{"formula": "Hf2GaC", "sg": "P63/mmc", "case": "(11-20) surface, 6.5 Å film", "xc": "r²SCAN", "D(E) averaged from about 0.2 eV below to about 0.2 eV above EF [states/eV per atom]": 0.605}
{"formula": "LaIrSn3", "sg": "I4mm", "case": "(100) surface, 9.5 Å film", "xc": "optPBE-vdW", "remark": "doubtful", "D(E) averaged from about 0.2 eV below to about 0.2 eV above EF [states/eV per atom]": 0.477}
{"formula": "FeRh5Ga4", "sg": "P4/mmm", "case": "(110) surface, 4.2 Å film", "xc": "r2SCAN+rVV10", "D(E) averaged from about 0.2 eV below to about 0.2 eV above EF [states/eV per atom]": 0.582, "largest on-site spin moment [μB]": 3.458}
{"formula": "Pt4AuSn", "sg": "P21/m", "case": "(001) surface, 6.9 Å film", "xc": "HSE06", "D(E) averaged from about 0.2 eV below to about 0.2 eV above EF [states/eV per atom]": 0.668}
{"formula": "tetragonal VMoTaO6", "sg": "P-421m, no. 113", "case": "(001) face, thickness t = 17.1 Å", "xc": "WC", "D(E) averaged from about 0.2 eV below to about 0.2 eV above EF [states/eV per atom]": 0.267}
{"formula": "orthorhombic HfGe", "sg": "Cmcm, no. 63", "case": "(100) face, thickness t = 9.3 Å", "xc": "HSE06", "remark": "doubtful", "D(E) averaged from about 0.2 eV below to about 0.2 eV above EF [states/eV per atom]": 0.483}
{"formula": "ZrNiAl-type GdPdAl", "xc": "PBEsol+SOC", "D(E) averaged from about 0.2 eV below to about 0.2 eV above EF [states/eV per atom]": 0.722, "largest on-site spin moment [μB]": 6.777, "magnitude of the largest atomic orbital magnetic moment [μB]": 0.047}
{"formula": "hexagonal Zr3Rh2AuAl3", "sg": "P-62m, no. 189", "case": "(10-10) face, thickness t = 18.8 Å", "xc": "HSE06", "D(E) averaged from about 0.2 eV below to about 0.2 eV above EF [states/eV per atom]": 0.345}